| formula | space group | method | result |
|---|---|---|---|
| Ca4Cu5Ge3 | No. 8 | DFT-r2SCAN | electrons per atom (filled shells, Cu 3d) 9.8; band centre from the Fermi level (filled shells, Cu 3d) -3.12 eV; electrons per atom (filled shells, Ge 4s) 1.6; band centre from the Fermi level (filled shells, Ge 4s) -8.68 eV; electrons per atom (filled shells, Ge 4p) 3.8; band centre from the Fermi level (filled shells, Ge 4p) -2.71 eV |
| C11H10ClNO2S | No. 2 | r2SCAN+rVV10 shifted to the HSE06 gap | onset of direct absorption at 1 per μm 4.66 eV; computed onset above band gap 0.01 eV; onset of direct absorption at 10 per μm 4.85 eV; direct absorption at 589 nm 0.00 per μm; efficiency of an ideal solar cell 0.5 μm thick by direct absorption 0.0 % |
| Tl2GeTeO6 | No. 146 | r2SCAN+rVV10 | volume 16.4 Å³ per atom |
| Cs2Rb3F5 | No. 12 | DFT-r2SCAN | electron mass (along b) 0.48 m_e; electron mass (at 2° from c) 0.51 m_e; electron mass (at 2° from the normal to the bc plane) 0.53 m_e |